DFT results

Crystal, Symmetry, Theory, Result
Sr3V2MoO9, P4/mmm, DFT (r2SCAN), "reflectance difference between polarizations at 633 nm 47 points; mean imaginary relative permittivity ε″ due to interband transitions in the 800–2500 nm range 4.5; volume-normalized absorption cross-section of a small spherical particle in water, averaged over λ = 700–1350 nm 30.3 μm² per μm³; volume-normalized absorption cross-section of a small spherical particle in water, averaged over λ = 400–700 nm 10.1 μm² per μm³"
Ti₉Sc₈ZnN₁₈, "P3̄1m, No. 162", DFT (r2SCAN), "reflectance difference between polarizations at 633 nm 7 points; mean imaginary relative permittivity ε″ due to interband transitions in the 800–2500 nm range 18.0; volume-normalized absorption cross-section of a small spherical particle in water, averaged over λ = 700–1350 nm 22.0 μm² per μm³; volume-normalized absorption cross-section of a small spherical particle in water, averaged over λ = 400–700 nm 15.3 μm² per μm³"
TaCaN₂, "Fd3̄m, No. 227", DFT (r2SCAN), "reflectance difference between polarizations at 633 nm 0 points; mean imaginary relative permittivity ε″ due to interband transitions in the 800–2500 nm range 16.1; volume-normalized absorption cross-section of a small spherical particle in water, averaged over λ = 700–1350 nm 11.5 μm² per μm³; volume-normalized absorption cross-section of a small spherical particle in water, averaged over λ = 400–700 nm 25.8 μm² per μm³"
Ho8Bi3O8Te, C2/m, DFT (r2SCAN), reflectance difference between polarizations at 633 nm 51 points; CIELAB a* − b* -2.0
Mg5SiO4, R-3m, DFT (r2SCAN), "reflectance difference between polarizations at 633 nm 56 points; mean imaginary relative permittivity ε″ due to interband transitions in the 800–2500 nm range 1.6; volume-normalized absorption cross-section of a small spherical particle in water, averaged over λ = 700–1350 nm 5.1 μm² per μm³; volume-normalized absorption cross-section of a small spherical particle in water, averaged over λ = 400–700 nm 37.3 μm² per μm³"
Ba₃RbO₂, "Cmcm, No. 63", DFT (r2SCAN), "reflectance difference between polarizations at 633 nm 37 points; mean imaginary relative permittivity ε″ due to interband transitions in the 800–2500 nm range 5.8; volume-normalized absorption cross-section of a small spherical particle in water, averaged over λ = 700–1350 nm 51.6 μm² per μm³; volume-normalized absorption cross-section of a small spherical particle in water, averaged over λ = 400–700 nm 8.9 μm² per μm³"
NbRaO₃, "P6₃/mmc, No. 194", DFT (r2SCAN), reflectance difference between polarizations at 633 nm 6 points
Hf₃YS₆, "C2/m, No. 12", r2SCAN+rVV10, "reflectance difference between polarizations at 633 nm 10 points; mean imaginary relative permittivity ε″ due to interband transitions in the 800–2500 nm range 3.1; volume-normalized absorption cross-section of a small spherical particle in water, averaged over λ = 700–1350 nm 18.5 μm² per μm³; volume-normalized absorption cross-section of a small spherical particle in water, averaged over λ = 400–700 nm 13.9 μm² per μm³"
half-Heusler SnAuMg, -, DFT (r2SCAN), "reflectance difference between polarizations at 633 nm 0 points; mean imaginary relative permittivity ε″ due to interband transitions in the 800–2500 nm range 13.4; volume-normalized absorption cross-section of a small spherical particle in water, averaged over λ = 700–1350 nm 4.5 μm² per μm³; volume-normalized absorption cross-section of a small spherical particle in water, averaged over λ = 400–700 nm 21.4 μm² per μm³"
cubic perovskite barium bismuthate, -, DFT (r2SCAN), "reflectance difference between polarizations at 633 nm 0 points; mean imaginary relative permittivity ε″ due to interband transitions in the 800–2500 nm range 0.0; volume-normalized absorption cross-section of a small spherical particle in water, averaged over λ = 700–1350 nm 40.8 μm² per μm³; volume-normalized absorption cross-section of a small spherical particle in water, averaged over λ = 400–700 nm 4.3 μm² per μm³"
selenium monosulfide, "P4/nmm, No. 129", r2SCAN+rVV10, reflectance difference between polarizations at 633 nm 62 points
AgBaO₂, "P4/mmm, No. 123", DFT (r2SCAN), reflectance difference between polarizations at 633 nm 44 points; CIELAB a* − b* -7.0